| Formula | Symmetry | Case | Theory | Remark | Result |
|---|---|---|---|---|---|
| diamond cubic elemental silicon | Fd-3m | Zr<sub>i</sub> center, charge 0, spin 1, about C3v symmetry, nucleus: Si with 4 Si at 2.33 to 2.49 Å and 1 Zr at 2.82 Å, 2.82 Å from the atom with the most spin, mean of 3 alike | r2SCAN on HSE06 geometries | the ground state is unsure; not fully relaxed | Voronoi spin population of the atom 0.071 electrons |
| α-gallium mononitride | - | (Fe<sub>Ga</sub> + V<sub>N</sub>) complex, charge +2, spin 2, about Cs symmetry, nucleus: Ga with 4 N at 1.92 to 1.95 Å, 3.24 Å from the atom with the most spin | PBEsol on HSE06 geometries | - | Voronoi spin population of the atom 0.014 electrons |
| 4H-carborundum | P6<sub>3</sub>mc | (B<sub>C</sub> + F<sub>i</sub>) complex, 4H polytype, charge +1, spin 1/2, on the quasi-cubic site of C, about Cs symmetry, nucleus: Si with 3 C at 1.87 to 1.90 Å and 1 B at 1.92 Å, 1.92 Å from the atom with the most spin, mean of 2 alike | DD-PBE0 on HSE06 geometries | - | Voronoi spin population of the atom 0.018 electrons |
| alpha-quartz silicon(IV) oxide | P3<sub>2</sub>21 | Sn<sub>Si</sub> center, charge -1, spin 1/2, about C1 symmetry, nucleus: Si with 4 O at 1.57 to 1.63 Å, 3.37 Å from the atom with the most spin | PBEsol on HSE06 geometries | a lower, rearranged state exists | Voronoi spin population of the atom 0.004 electrons |
| β-Si3N4 | P63/m | interstitial Ta, charge +3, spin 1, about S6 symmetry, nucleus: Si with 4 N at 1.69 to 1.78 Å, 2.86 Å from the atom with the most spin, mean of 6 alike | DD-PBE0 on HSE06 geometries | - | Voronoi spin population of the atom 0.017 electrons |
| ZB indium monophosphide | - | V<sub>In</sub> center, charge -2, spin 1/2, about C3v symmetry, nucleus: In with 4 P at 2.53 to 2.60 Å, 6.37 Å from the atom with the most spin, mean of 3 alike | PBEsol on HSE06 geometries | - | Voronoi spin population of the atom 0.007 electrons |
| ordered Hf<sub>0.5</sub>Zr<sub>0.5</sub>O<sub>2</sub> | Pc | La<sub>Hf</sub> center, polar orthorhombic phase, Hf and Zr in alternate (001) planes, charge 0, spin 1/2, about C1 symmetry, nucleus: Hf with 7 O at 2.09 to 2.20 Å, 2.13 Å from the atom with the most spin | r2SCAN on HSE06 geometries | a lower, rearranged state exists; the defect's images may have set the spin's place | Voronoi spin population of the atom -0.008 electrons |
| zinc-blende SiGe | F-43m | interstitial Fe, an ordered alloy, charge +1, spin 3/2, about C3v symmetry, nucleus: Ge with 4 Si at 2.40 to 2.47 Å and 1 Fe at 2.78 Å, 2.78 Å from the atom with the most spin, mean of 3 alike | hybrid DFT (HSE06) | - | Voronoi spin population of the atom 0.012 electrons; atomic s spin population ρ<sub>s</sub> (PAW sphere) 0.003 electrons; net p-electron spin within the atom's projector augmented-wave sphere 0.008 electrons |